1. 2H-MoSe2, Bi substitutional on Mo (Bi_Mo), substitution level 1/8: rev-vdW-DF2 lattice constant a 3.399 Å, lattice constant c 12.89 Å, mean distance from the doped site to its 6 nearest neighbours 2.778 Å, change in volume per atom 4.770 %
2. V2TaNbO8 (Immm): GGA-PBE magnetic moment 0.33 μB per atom
3. (001)-oriented Ag2CO3 surface (P2_1/m), 14.8 Å thick film: rSCAN (remark: doubtful: it includes the strain energy of another functional's geometry) surface energy 0.53 J/m²
4. MgZn3O4 (P-43m): rigid-ion Morse (force field) shear modulus (Hill average) 35.85 GPa, Young's modulus (Hill average) 99.27 GPa, energy of mixing from ZnO and MgO in the F-43m structure -0.14 meV/atom
5. SnPtS2Se2 (Pm), sheet, 1-layer-thick film: PBE+D3(BJ) formation energy -0.32 eV per atom
6. SnGeSi10 (Cm): GFN1-xTB (tight binding) bulk modulus 81 GPa
7. CuNiSeS (P3m1): SevenNet-l3i5 (machine-learned potential) formation energy -0.19 eV per atom
8. zinc-blende GaN (F-43m), (110) surface, 9.6 Å film: GGA-PBE electron affinity 4.29 eV; vs measured: GaN (P63mc): electron affinity 4.1 eV (n-type)
9. CaPd2Ge2 (I4/mmm): r²SCAN (remark: doubtful: it includes the strain energy of another functional's geometry) formation energy -0.73 eV per atom
10. (110)-oriented BeZnO2 surface (I-42d), 7.6 Å thick film: HSE06@PBE calculated smallest direct gap 4.573 eV
11. In2SeS (R3m): LDA hole mass (harmonic mean over directions) 0.110 m_e
12. (100)-oriented GeSiO4 surface (P-42_1m), 8.7 Å thick film: HSE06 ionization energy 9.73 eV
13. Ti3CoPd2Ge3 (Amm2): SevenNet-l3i5 (machine-learned potential) formation energy -0.69 eV per atom
14. Ga4Al2P3As3 (P3m1), neutral P on the As site (P_As) (site 3 of 3), 36-atom supercell: HSE06 calculated widest gap near the Fermi level 1.759 eV, calculated gap between filled and empty levels 1.759 eV
15. TaC, (110) film, about 8 Å thick, with Zr for the outermost Ta: GGA-PBEsol density of states within about 0.2 eV of the Fermi level 0.257 states/eV per atom
16. (11-20)-oriented InAlPAs surface (R3m), 8.1 Å thick film: PBE+D3(BJ) electron affinity 4.05 eV
17. (100)-oriented Ti3CN2 surface (C2/m), 9.0 Å thick film: GGA-PBEsol density of states within about 0.2 eV of the Fermi level 0.410 states/eV per atom
18. TiSnSe4 (P2/m): PBE+D3(BJ) lattice constant a 5.822 Å, lattice constant b 3.642 Å, lattice constant c 6.606 Å, density 5.719 g/cm³, mean distance to the nearest neighbour 2.596 Å, β of the conventional cell 90.31 °
19. ZnTiO3 (Pna21), (010) surface, 10.2 Å film: PBE+U (remark: doubtful: it includes the strain energy of another functional's geometry) surface energy 1.18 J/m²
20. 3C-SiC (F-43m), P substitutional on C (P_C), substitution level 1/27: HSE06 (remark: doubtful) net spin moment of the cell 0.250 μB, largest spin moment on one atom 0.004 μB
21. orthorhombic YNiO3: GGA-PBE density 6.032 g/cm³, mean distance to the nearest neighbour 2.014 Å, lattice constant a 5.568 Å, lattice constant b 7.440 Å, lattice constant c 5.199 Å, mean distance from Ni to its 6 nearest neighbours 1.973 Å
22. (100)-oriented MgZn4S5 surface (Imm2), 3.8 Å thick film: PET-OMat-S (machine-learned potential) surface energy 0.34 J/m²
23. HfZrSi2O8 (Pm), neutral O self-interstitial (O_i), 24-atom supercell: GGA-PBE largest shift of a host atom 1.266 Å
24. HfPt2S6 (P-31m), sheet, 1 layer: GGA-PBEsol electron effective mass 1.02 electron masses